DFT results

Crystal	Space group	Functional	Heat of formation [eV/atom]
Tl₄InBr₅	I4/m, no. 87	DFT-r2SCAN	-1.01